First-principles data

Calculations on Al2ScGaN4 in Pm with optB88-vdW (remark: doubtful: it includes the strain energy of another functional's geometry) yield an excess enthalpy over a mechanical mixture of Pm GaAl3N4 and Pm GaSc3N4 of 61.07 meV per atom.